InGaZnO4 quenched into the amorphous state at 3 K ps⁻¹, In atom (neighbours O at 2.16, 2.16, 2.17, 2.22, 2.22 and 2.24 Å; nearest metal Ga at 3.05 Å; 5.52 Å from the defect) at an O vacancy holding one H (charge 0; as H on metal; the missing O was bonded to 2 In, 1 Ga and 1 Zn; nearest metals In at 1.6 Å, Ga at 2.3 Å, Zn at 2.3 Å, In at 2.4 Å and Ga at 3.4 Å) by LAK on r2SCAN geometries (remark: a learned potential made the glass; it may ionize in a larger cell; this form is never the stable one in HSE06) -> net s spin on the atom (in its PAW sphere) 0.002 electrons, net p spin on the atom (in its PAW sphere) 0.000 electrons, net d spin on the atom (in its PAW sphere) 0.000 electrons
amorphous In-Ga-Zn-O (In:Ga:Zn = 1:2:1), Ga atom (neighbours O at 1.84, 1.85 and 1.91 Å; nearest metal Zn at 2.71 Å; 1.87 Å from the defect) with the most spin in its sphere at an O vacancy (charge +1; the missing O was bonded to 2 In and 1 Ga; nearest metals Ga at 1.9 Å, In at 2.2 Å, In at 2.3 Å, Zn at 2.9 Å and In at 3.7 Å) by HSE06 on r2SCAN geometries (remark: a learned potential made the glass; this form is never the stable one in HSE06) -> net s spin on the atom (in its PAW sphere) 0.086 electrons, net p spin on the atom (in its PAW sphere) 0.089 electrons, net d spin on the atom (in its PAW sphere) 0.008 electrons
amorphous In-Ga-Zn-O (In:Ga:Zn = 1:3:2), O atom (neighbours Ga at 1.84 Å (which has 4 O), Ga at 1.88 Å (3 O), Zn at 2.00 Å (4 O); 2.92 Å from the defect) at an O vacancy (charge +1; the missing O was bonded to 2 Ga and 2 Zn; nearest metals Zn at 1.6 Å, Ga at 1.8 Å, Ga at 2.3 Å, Zn at 2.4 Å and Ga at 3.4 Å) by HSE06 on r2SCAN geometries (remark: a learned potential made the glass; this form is never the stable one in HSE06) -> net s spin on the atom (in its PAW sphere) 0.007 electrons, net p spin on the atom (in its PAW sphere) 0.051 electrons
amorphous In-Ga-Zn-O (In:Ga:Zn = 2:1:2), O atom (neighbours Zn at 1.88 Å (which has 3 O), In at 2.06 Å (4 O), In at 2.13 Å (6 O); 2.95 Å from the defect) at an O vacancy (charge +1; the missing O was bonded to 1 In, 1 Ga and 1 Zn; nearest metals Zn at 1.8 Å, In at 1.9 Å, Ga at 2.4 Å, Zn at 3.0 Å and In at 3.3 Å) by LAK on r2SCAN geometries (remark: a learned potential made the glass; this form is never the stable one in HSE06) -> net s spin on the atom (in its PAW sphere) 0.007 electrons, net p spin on the atom (in its PAW sphere) 0.097 electrons